Computed values

crystal, space group, theory, result
NaLi2Cu2O4, C2/m, r2SCAN shifted to the HSE06 gap, refractive index n (λ → ∞) 2.19; high-frequency relative permittivity 4.81; refractive index n (λ = 589 nm) 3.33; long-wavelength refractive-index anisotropy 0.834; birefringence Δn at 589 nm 2.420; energy at which direct absorption first reaches 1 per micrometre 1.90 eV
sulfur(II) chloride, P2_12_12_1, r2SCAN+rVV10 shifted to the HSE06 gap, refractive index n (λ → ∞) 2.02; high-frequency relative permittivity 4.07; refractive index n (λ = 589 nm) 2.12; long-wavelength refractive-index anisotropy 0.357; birefringence Δn at 589 nm 0.424; Abbe number Vd 12
C8H12N6O4, P2_1/c, r2SCAN+rVV10 shifted to the HSE06 gap, refractive index n (λ → ∞) 1.62; high-frequency relative permittivity 2.61; refractive index n (λ = 589 nm) 1.63; long-wavelength refractive-index anisotropy 0.234; birefringence Δn at 589 nm 0.246; Abbe number Vd 50
Cu2BiYSr2O7, Ima2, r2SCAN shifted to the HSE06 gap, refractive index n (λ → ∞) 2.37; high-frequency relative permittivity 5.59; refractive index n (λ = 589 nm) 2.76; long-wavelength refractive-index anisotropy 0.234; birefringence Δn at 589 nm 0.368; energy at which direct absorption first reaches 1 per micrometre 2.19 eV
Cm2O2(CN2), P-3m1, r2SCAN shifted to the HSE06 gap, refractive index n (λ → ∞) 2.07; high-frequency relative permittivity 4.28; refractive index n (λ = 589 nm) 2.12; long-wavelength refractive-index anisotropy 0.293; birefringence Δn at 589 nm 0.320; Abbe number Vd 30
MoO5P, Pnma, r2SCAN+U shifted to the HSE06 gap, refractive index n (λ → ∞) 1.97; high-frequency relative permittivity 3.87; refractive index n (λ = 589 nm) 2.04; long-wavelength refractive-index anisotropy 0.204; birefringence Δn at 589 nm 0.233; energy at which direct absorption first reaches 1 per micrometre 2.92 eV
CrSnP2O8, P2_1/m, r2SCAN+U shifted to the HSE06 gap, refractive index n (λ → ∞) 1.73; high-frequency relative permittivity 2.98; refractive index n (λ = 589 nm) 1.78; long-wavelength refractive-index anisotropy 0.018; birefringence Δn at 589 nm 0.081; energy at which direct absorption first reaches 1 per micrometre 2.35 eV
OsGdCa2O6, C2/m, r2SCAN shifted to the HSE06 gap, refractive index n (λ → ∞) 2.16; high-frequency relative permittivity 4.65; refractive index n (λ = 589 nm) 2.27; long-wavelength refractive-index anisotropy 0.031; birefringence Δn at 589 nm 0.074; energy at which direct absorption first reaches 1 per micrometre 2.80 eV
Cs3Ge2Br3Cl4, Imm2, r2SCAN+rVV10 shifted to the HSE06 gap, refractive index n (λ → ∞) 2.12; high-frequency relative permittivity 4.50; refractive index n (λ = 589 nm) 2.32; long-wavelength refractive-index anisotropy 0.429; birefringence Δn at 589 nm 0.584; energy at which direct absorption first reaches 1 per micrometre 1.76 eV
Cs3Na2Br5, Immm, r2SCAN+rVV10 shifted to the HSE06 gap, refractive index n (λ → ∞) 1.69; high-frequency relative permittivity 2.87; refractive index n (λ = 589 nm) 1.72; long-wavelength refractive-index anisotropy 0.001; birefringence Δn at 589 nm 0.001; Abbe number Vd 37
KOsF8, P4/nmm, r2SCAN shifted to the HSE06 gap, refractive index n (λ → ∞) 1.72; high-frequency relative permittivity 2.96; refractive index n (λ = 589 nm) 1.76; long-wavelength refractive-index anisotropy 0.041; birefringence Δn at 589 nm 0.026; Abbe number Vd 19
Na2Ni(C5O5)2·6H2O, P-1, r2SCAN+U+rVV10 shifted to the HSE06 gap, refractive index n (λ → ∞) 1.90; high-frequency relative permittivity 3.61; refractive index n (λ = 589 nm) 2.16; long-wavelength refractive-index anisotropy 0.639; birefringence Δn at 589 nm 0.978; energy at which direct absorption first reaches 1 per micrometre 2.72 eV